At the r²SCAN level, Sr₂Pd₆In (C2/m, monoclinic) shows a plasma frequency of 3.29 eV, a Fermi velocity v_F (rms) of 5.04 ×10⁵ m/s, an electrical resistivity times electron MFP of 24.8 ×10⁻¹⁶ Ω m², an ω_p,min of 3.02 eV, a plasma frequency along the direction where it is highest of 3.73 eV and a resistivity–mean free path product along the best axis of 20.0 ×10⁻¹⁶ Ω m².

According to r²SCAN, Sc₃Ru₂PdSn₃ (P6̄2m, hexagonal) has a mean imaginary part of the interband dielectric function from 800 to 2500 nm of 22.

At the r²SCAN level, SrCaAu (Pnma, orthorhombic) shows a ⟨q_Bader⟩(Sr) of 1.24 e, a ⟨q_Bader⟩(Ca) of 1.22 e and a ⟨q_Bader⟩(Au) of -2.46 e.

According to r²SCAN, Ca₂RuPdN (P4/mmm, tetragonal) has a Ru–N nearest-neighbor distance of 1.88 Å, a Ca–N nearest-neighbor distance of 2.46 Å and a Ca–Pd nearest-neighbor distance of 3.10 Å.

According to r²SCAN, LaPd₃As₂ (C2/m, monoclinic) has a ρ × λ (worst axis) of 51.1 ×10⁻¹⁶ Ω m².

According to r²SCAN+rVV10, KTlCdCl₆ (P312, trigonal) has a conduction-band effective mass of 0.97 mₑ.

At the r²SCAN level, La2Ge3Si (Imm2) shows a ⟨V_Bader⟩(La) of 23.3 Å^3, a ⟨V_Bader⟩(Ge) of 24.1 Å^3 and a ⟨V_Bader⟩(Si) of 22.4 Å^3.

At the r²SCAN level, yttrium tetraboride (YB₄) (P4/mbm, tetragonal) shows a reflectivity for light of wavelength 450 nm of 34 %, a reflectivity for light of wavelength 550 nm of 32 %, a reflectivity for light of wavelength 633 nm of 38 % and a reflectivity for light of wavelength 650 nm of 40 %.

At the r²SCAN+rVV10 shifted to the HSE06 gap level, C₈H₂₁O₄PS (P1̄, triclinic) shows an absorption threshold for vertical transitions at α = 1 μm⁻¹ of 7.95 eV, a computed optical absorption onset relative to E_g of 0.82 eV, an absorption threshold for vertical transitions at α = 10 μm⁻¹ of 8.92 eV, an α_direct at λ = 589 nm of 0.00 per μm and a maximum theoretical PV efficiency for a 0.5-micrometer-thick absorber (direct absorption only) of 0.0 %.

At the r²SCAN level, Mg5Pd10Si16 (F-43m) shows a N(E_F) of 0.20 per eV per atom.

At the r²SCAN+rVV10 level, C₈H₁₂CuN₁₈O₆ (P1̄, triclinic) shows a depth of the opposite-spin VBM below the overall VBM of 0.25 eV and an energy separation between the spin-up and spin-down conduction band minima of 1.98 eV.

According to r²SCAN, RuIr (Pmma, orthorhombic) has a reflectance trough wavelength of 650 nm and a reflectance at the dip of 63 %.

At the r²SCAN+rVV10 level, La₂AgBi₄ (P4̄m2, tetragonal) shows a La-5d N(E_F) per eV per La atom of 0.33, a La-4f N(E_F) per eV per La atom of 0.12, an Ag-4d N(E_F) per eV per Ag atom of 0.082, a Bi-6s N(E_F) per eV per Bi atom of 0.023 and a Bi-6p N(E_F) per eV per Bi atom of 0.55.

According to r²SCAN, Fe₂Ni₅Pt₄ (C2/m, monoclinic) has a second-order elastic constant C46 of -16.9 GPa.

According to r²SCAN, PtAuZn2 (P4/mmm) has a Pt–Zn nearest-neighbor distance of 2.65 Å and an Au–Zn nearest-neighbor distance of 2.79 Å.

At the r²SCAN level, ErMgAg (P-62m) shows a shear modulus of 19.7 GPa, a Young's modulus of 53.6 GPa, a Poisson's ratio of 0.36, a volumetric mass density of 7.28 g cm⁻³, a B of 64.5 GPa and a universal anisotropy factor A_U of 2.9.